[HSE06 on r2SCAN geometries] underdense amorphous InGaZnO₄ of density 4.75 g/cm³, O atom (bonded to 2 In and 1 Ga; 3.16 Å from the defect) at an O vacancy (charge +2; the missing O was bonded to 1 In, 1 Ga and 1 Zn; nearest metals Zn at 1.9 Å, In at 2.2 Å, Ga at 2.5 Å, Ga at 3.2 Å and Ga at 3.3 Å) (remark: such values missed their lab check; a learned potential made the glass): ¹⁷O quadrupolar coupling constant C_Q = 6.23 MHz
[r2SCAN+rVV10] pristine Pt(111), reaction MoCp2H2 → C10H11Mo* + H* (by C-H scission; MoCp2H2 = bis(cyclopentadienyl)dihydridomolybdenum), lateral cell area: 1.07 nm² (remark: not checked against measurements; its electronic state is in doubt): energy of the adsorbed products relative to the separated reactants = -3.70 eV
[PBEsol ΔSCF on r2SCAN+rVV10 geometries] bare C54-phase TiSi₂(001), surface Ti atom (bonded to 8 Si, and to Cl and Al of the adsorbate; 0.1 Å above the adsorbate-free surface's top heavy atom) beside intact adsorbed AlCl3, adsorbed at a surface density of 0.64 × 10¹⁴ per cm² (remark: its lab check passed, but had no case like this; the thin slab distorts; the surface is metastable, as it has a lower form; its calibration, in a metal, may not carry over; at best metastable, as a reacted form is lower; a bond of the surface opens): binding energy of the Ti 2p3/2 photoemission line (zero at the Fermi level, calibrated using one measured line) = 454.13 eV
[DFT-r2SCAN] a-In-Ga-Zn-O (In:Ga:Zn = 1:2:1) containing an Cl_i defect, charge -1, as a chloride ion, with Cl bonded to Ga at 2.32 Å, Zn at 2.70 Å, Zn at 2.79 Å (remark: a learned potential made the glass): wavenumber of the highest harmonic normal mode of the defect in a frozen host = 296 1/cm, net atomic charge of that Cl from Bader analysis = -0.68 e
[DFT-PBEsol] hydroxylated (101) face of α-cristobalite SiO₂ with 4.9 OH nm⁻² present as single silanols, band of the O-H stretch of OH bonded to Hf (the lower in wavenumber of 2 such; one mode per cell) at the reacting site after the step Hf-O-H* + SiCl4 → Hf-O-SiCl3* + HCl (earlier: HfCl4 binds at O-H and loses Cl as HCl, then H2O replaces the grafted group's Cl with OH, releasing HCl (three times)), lateral cell size 1.6 nm² (remark: not checked against measurements; a dipole slope is far from the other methods'; the product may have lower forms): IIR per cell (E ⊥ surface) = 20 km/mol
[r2SCAN+rVV10] pristine Ru(0001), inhibitor layer of benzaldehyde (bound by benzaldehyde → C7H5O* + ½ H2), 1.57 nm² surface unit cell, packing density 0.6 molecules/nm²: fractional coverage based on van der Waals radii = 0.26, largest pinhole diameter = 8.0 angstrom, average adsorbate height above the surface (to the top atom of each molecule) = 2.6 angstrom
[r2SCAN+rVV10] OH-terminated amorphous HfO₂ (6.7 OH nm⁻²), reaction O-[C5H13O2Si]* + MoO2Cl2 → O-MoO2Cl* + [C5H13O2Si]Cl* at a full inhibitor layer of trimethoxy(propyl)silane (bound by Si(nPr)(OMe)3 + H* → SiC5H13O2* + CH4O; 2.5 per nm²), less one molecule per cell,, lateral cell area: 1.19 nm² (remark: not checked against measurements; one patch of a glass that a learned potential made): transition-state energy relative to the separated reactants = -0.07 eV, transition-state energy relative to the adsorbed state = 1.45 eV, energy of the adsorbed products relative to the separated reactants = -0.91 eV
[PBE0-D3(BJ)] gas-phase reaction Lu(OtBu)3 → Lu(OH)(OtBu)2 + Me2C=CH2 (remark: not checked against measurements): one-step enthalpy of the transition state relative to the reactants at 298 K = 264.9 kJ mol⁻¹, entropy of activation at 298 K and 1 bar (one step) = -7 J/(mol K)
[RPBE//rev-vdW-DF2] the reaction Al(EtCp)(CH3)* → Al(EtCp)* + CH3* on Al-terminated RuAl(100) (remark: this method puts whole depositions too far uphill): energy of reaction with all species adsorbed separately = -0.01 eV
[PBEsol + Boltzmann transport with electron-phonon scattering] fcc Ir in Fm-3m: electron-phonon resistivity ρe-ph at T = 295 K = 4.26 uOhm cm, electron mean free path λ at 295 K, from the ρλ product and the phonon-limited resistivity = 8.64 nm
[PBEsol on HSE06 geometries] wurtzite gallium mononitride in P6₃mc, complex formed by a substitutional P impurity at the N site and a F interstitial, charge 0, spin 1/2, about Cs symmetry, nucleus: N with 4 Ga at 1.93 to 1.98 Å, 3.19 Å from the atom with the most spin (remark: this charge is never the stable one): a_iso(¹⁴N) = 12.0 MHz, nitrogen-14 anisotropic hyperfine parameter (A∥ − a)/2 = 4.62 MHz, Voronoi spin population of the atom = 0.092 electrons
[a mean-field microkinetic model on RPBE//rev-vdW-DF2 (worse than guessing on published processes)] thermal atomic layer deposition of rhodium on Rh(111) with rhodium acetylacetonate (Rh(acac)3) followed by O₃ and then H₂, doses: 10 Pa for 2 s then 100 Pa for 10 s then 100 Pa for 10 s, with 5 s purges, acac: acetylacetonate (remark: this model missed its lab check; the model has no sink for the precursor's carbon, so any that stays limits growth; no growth of Rh; that may be false, as this functional puts deposition too far uphill): net growth per cycle (GPC) of Rh at 100 °C = 0.00 atoms/nm², net growth per cycle (GPC) of Rh at 200 °C = 0.00 atoms/nm², net growth per cycle (GPC) of Rh at 300 °C = 0.00 atoms/nm², net growth per cycle (GPC) of Rh at 400 °C = -0.14 atoms/nm²
[DFT-r2SCAN] an extra Mo atom in silicon-rich hydrogenated amorphous silicon nitride (SiN:H) with 13% H, charge +1, mean over cells (remark: not checked against measurements; the glass is a bond-switching model; an electronic state is unsure): activation barrier for moving 10 Å from the ground-state site = 3.22 eV
[rev-vdW-DF2 on r2SCAN+rVV10 geometries] methyl-terminated OSG (SiCOH) with Me/Si ≈ 0.67 (Si₂₇C₁₈O₄₅H₅₄ cell), reaction Si-CH3 + NH3 → Si-NH2 + CH4 of one molecule with one Si-CH3 bond, attack at the Si of one SiO3C1 unit, 1.84 Å bond taken as typical, leaving C attached to 3 H and 1 Si at 109°, 111° and 113° to this bond (remark: not checked against measurements; the glass is a bond-switching model): pre-reactive complex energy relative to the separated reactants (free molecule and empty glass) = -0.27 eV
[r2SCAN-D4//ωB97X-D3(BJ)] reactant complex for gas-phase oxidative addition of CH₃OH to Pt(CH₃)₂ to give PtH(CH₃O)(CH₃)₂, in the singlet electronic state (remark: not checked against measurements): enthalpy change from the free reactants at 298 K = -58.7 kJ mol⁻¹
[transition-state theory on rev-vdW-DF2//r2SCAN+rVV10] a-Si₃N₄ surface bearing 4.3 NH₂ groups and 4.3 NH groups per nm², reaction N-H* + HfCl4 → N-HfCl3* + HCl at a full inhibitor layer of acetylacetone (enol) (bound by Hacac + NH2* → C5H7O2* + NH3; 3.4 per nm²), 1.16 nm² supercell, gas pressure 10 Pa (remark: not checked against measurements; an unconfirmed saddle; its edge-sharing tetrahedra may be unusually reactive; one patch of a glass that a learned potential made; the slab has a lower form; with estimated vibrations): log10 of net reaction events per site per second at 150 °C, disregarding competing reactions = -23.9, log10 of net reaction events per site per second at 250 °C, disregarding competing reactions = -19.0, log10 of net reaction events per site per second at 350 °C, disregarding competing reactions = -16.2
[r2SCAN+rVV10] clean AlAs(110), reaction Mg (adatom) + Al (top layer) → Mg (top layer) + Al (adatom) (an adatom's exchange into the top layer), 1.36 nm² cell (remark: its electronic state is in doubt): ZPVE correction to the activation barrier = 0.00 eV
[r2SCAN+rVV10] NH3 adsorbed on Ge(100)-(2×1), with one SH and one H on each dimer, and every SH on the same side of the row, coverage 0.78 per nm², intact: closest H···N hydrogen-bonding contact, surface S-H as donor = 1.82 angstrom, largest change in N–H bond distance upon adsorption = 0.003 angstrom
[PBE0-D3(BJ)//ωB97X-D3(BJ)] gas-phase ion-pair formation e⁻ + Ta(NtBu)(NEt2) → Ta(NEt2)⁻ + NtBu⁺ (rearranged) + e⁻ (remark: not checked against measurements): thermochemical threshold at 0 K = 11.49 eV
[r2SCAN on r2SCAN+rVV10 geometries] bare α-Al2O3(0001), intact adsorbed MeSH, coverage 0.73 per nm²: adsorbate-induced VL shift vs. the surface before adsorption = -0.50 eV
[PBE0-D3(BJ) on r2SCAN+rVV10 geometries] a-HfAl₂O₅, reaction Al-O + H2O → Al-OH + H-O of one molecule with one Al-O bond, one scissile bond (1.71 Å, chosen for a low TS), attacked Al center bound to 4 O, leaving-group O to 2 Al and 1 Hf at 123° and 128° to the scissile bond (remark: the same calculation in r2SCAN+rVV10 missed its lab check on reaction energies; a learned potential made the glass; other bonds change too; the search is unsure in glasses with a metal; the attacked bond doesn't fully break): reaction energy ΔE referenced to the isolated molecule and the bare glass, negative if favorable = 0.03 eV
[DFT-HSE06] substitutional defect Ga_W in an unsupported 2H-WS₂ sheet one monolayer thick (remark: such sites, shapes and spins missed their lab check): nearest-neighbour Ga–S distance in charge state +1 = 2.42 angstrom, Bader charge on Ga (q = +1) = 1.35 e, nearest-neighbour Ga–S distance in charge state 0 = 2.44 angstrom, Bader charge on Ga (q = 0) = 1.37 e, nearest-neighbour Ga–S distance in charge state -1 = 2.41 angstrom, Bader charge on Ga (q = -1) = 1.39 e
[r2SCAN on r2SCAN+rVV10 geometries] monoclinic ZrO₂(-111) hydroxylated to 4.5 bridged OH groups/nm², surface Zr atom (bonded to 8 O; 1.9 Å below the adsorbate-free surface's top heavy atom) beside intact adsorbed HCOOH, adsorbed at a surface density of 0.75 × 10¹⁴ per cm² (remark: at best metastable, as a reacted form is lower; a bond of the surface opens): initial-state Bader charge of Zr (no core hole) = 2.67 e, Bader charge of Zr with the core hole (hole charge included) = 2.71 e
[DFT-r2SCAN] In-Ga-Zn oxide (amorphous, 2:1:1 metal atomic ratio), O atom (bonded to 2 In and 1 Zn at 1.86 to 2.12 Å), quenched sample no. 6, free of defects (remark: such values missed their lab check; a learned potential made the glass): ¹⁷O quadrupolar coupling constant C_Q = 3.10 MHz, asymmetry parameter of the nuclear quadrupole interaction = 0.29
[r2SCAN-D4//ωB97X-D3(BJ)] gas-phase dissociative electron attachment e⁻ + Ta(allyl)Cl4 → Ta(allyl)Cl3 + Cl⁻ (remark: not checked against measurements): thermochemical threshold at 0 K = -0.19 eV
[DFT-PBEsol] cadmium diffusion along the Σ5 (210)[001] symmetric tilt grain boundary in fcc copper (remark: the same calculation in r2SCAN missed its lab check; may depend on the cell's width): activation energy in the easiest direction minus the bulk value = -0.45 eV, effective boundary activation energy with segregation, Qgb + E_seg, minus the bulk activation energy (lowest-Q direction) = -1.29 eV
[r2SCAN + Landauer transport] MnP-type NiSi(010) / O (28.1 atoms/nm²) / MnP-type NiSi(010) stack, stack order bottom → top, close-packed rows ∥ (remark: this method missed its lab check on sharp joins of pure metals; an idealized interface; tunneling, so only an order of magnitude; a lower structure may exist): RA product = 985 fΩ m², R̄ = 99.8 %, conductance per area from the Landauer formula = 0.001014 ×10¹⁵ S/m²
[DFT-HSE06] diamond cubic elemental silicon in Fd-3m, complex formed by Al at a substitutional site and Ga at a substitutional site, charge -1, spin 1/2, about C3v symmetry, nucleus: Al with 3 Si at 2.41 Å and 1 Ga at 2.60 Å, part of the defect, 2.6 Å from the atom with the most spin: ²⁷Al quadrupolar coupling constant = 12.0 MHz, nuclear quadrupole coupling asymmetry η = 0.00, Voronoi spin population of the atom = 0.255 electrons, net s-electron spin within the atom's projector augmented-wave sphere = 0.007 electrons, atomic p spin population ρp (PAW sphere) = 0.079 electrons, integrated d spin density inside the atomic PAW sphere = 0.005 electrons
[r2SCAN-D4//ωB97X-D3(BJ)] gas-phase EI fragmentation NbI₂ + e⁻ → [NbI]⁺ + I + 2e⁻ (remark: not checked against measurements; includes a large, rough spin-orbit shift): thermochemical threshold at 0 K = 10.57 eV
[RPBE//rev-vdW-DF2] reaction Mo(C6H6)2* → Mo(cyclo[CCHCHCHCHCH])(C6H6)* + H* on Mo(110): Ea from the adsorbed reactant = 0.71 eV, transition-state energy relative to the gas-phase reactant = 0.54 eV
[r2SCAN+rVV10//rev-vdW-DF2] AlHCl₂ on Al-terminated Al₃Ti(110) (remark: the same calculation in rev-vdW-DF2 missed its lab check): Ead (negative = bound) = -2.12 eV, E_form (ref. Al(s), HCl(g), H₂(g)) = -3.80 eV
[r2SCAN+rVV10] single Ni atom on free-standing monolayer 1H-WS₂ with a V_WS3 vacancy complex (one W and three neighbouring S, cut from the upper face) (remark: not checked against measurements; assumes that the spin changes freely; leaving the opening costs more): top-to-bottom penetration barrier (Eb) from the as-landed adsorbed state = 0.05 eV, permeation barrier through the sheet from the lower side, relative to the adsorption site where the atom lands = 0.08 eV